Calculations on Ni4Pd5Cu (space group P4/mmm, tetragonal) with r²SCAN yield a bare Drude plasma energy of 6.24 eV, a minimum Drude plasma frequency over polarization directions of 5.68 eV, a plasmonic figure of merit −ε′/ε″ at 633 nm of 0.85, a solar absorptance at zero transmittance of 27 %, a VLT (10 nm film) of 25 % and a hyperbolic window width of 0.00 eV.

Calculations on Pd3Ag2Ga8 (space group P2/m) with r²SCAN yield a bare Drude plasma energy of 5.22 eV, a minimum Drude plasma frequency over polarization directions of 4.50 eV, a lowest plasmon energy of 13.67 eV, a plasmonic figure of merit −ε′/ε″ at 633 nm of 0.51, a solar absorptance at zero transmittance of 29 % and a VLT (10 nm film) of 18 %.

Calculations on YPt5 (space group P6/mmm, hexagonal) with r²SCAN yield a bare Drude plasma energy of 5.41 eV, a minimum Drude plasma frequency over polarization directions of 4.76 eV, a lowest plasmon energy of 21.32 eV, a plasmonic figure of merit −ε′/ε″ at 633 nm of 0.33, a solar absorptance at zero transmittance of 32 % and a VLT (10 nm film) of 20 %.

With r²SCAN, we obtain for Mg5Nb3N8 (space group R-3m, rhombohedral) a bare Drude plasma energy of 3.14 eV, a minimum Drude plasma frequency over polarization directions of 2.55 eV, a lowest plasmon energy of 1.11 eV, a transparency window width above the plasmon energy of 0.11 eV, a solar absorptance at zero transmittance of 70 % and a VLT (10 nm film) of 63 %.